Computed values

## Li2CdTl in F-43m, (110) surface, 7.1 Å film
r2SCAN+D4 results
electron work function: 3.94 eV

## CrB-type ScSi in Cmcm, Ru substituting for Si, 1 in 14
r2SCAN results
length of lattice vector a: 3.977 Å
b lattice parameter: 9.907 Å
c: 3.698 Å
⟨dNN⟩ (dopant site, 2-fold coordination): 2.470 Å
lattice volume change on a per-atom basis: 0.717 %

## RhCo3 in P63/mmc
MACE-MPA-0 (machine-learned potential) results
single-crystal elastic constant C44: 77.23 GPa
VRH Poisson's ratio: 0.305
polycrystalline longitudinal sound velocity: 5.733 km/s
shear sound speed (polycrystalline): 3.036 km/s
θD from elastic constants: 442.6 K

## WZn2MgN4 in I-42m, (100) facet, 4.7 Å thick
HSE06 results
mean distance to the closest neighbouring atom: 1.876 Å
z_max − z_min of the slab's atomic positions: 4.378 Å
separation of the closest pair of atoms: 1.788 Å

## Zr5Ta3C4 in Cm
HSE06 results
bulk modulus: 166 GPa

## SrPtCuAl5 in Imm2, (010) surface, 10.9 Å film
HSE06 results
electron work function: 3.91 eV

## SnFe2U2 in P4/mbm, (100) facet, 10.8 Å thick
SOGGA results
theoretical electronic band gap: 0.00 eV

## WSc2Ba3O9 in P-3m1
r2SCAN results
length of lattice vector a: 5.823 Å
c: 7.148 Å

## Mn4WNb5 in P4/mmm, (110) facet, 6.5 Å thick
r2SCAN results
mean distance to the closest neighbouring atom: 2.642 Å
z_max − z_min of the slab's atomic positions: 4.727 Å
separation of the closest pair of atoms: 2.594 Å

## SnPd7Ge2 in Fmmm
SOGGA results
density of states N(E) averaged over approximately EF ± 0.4 eV: 0.324 states/eV per atom

## Ga3RuZr2 in P6_3/mmc, (10-10) facet, 4.5 Å thick
r2SCAN results
electron work function: 3.52 eV

## Ag8Pt in I4/mmm, (001) facet, 4.0 Å thick
r2SCAN results
E_surf: 1.13 J m-2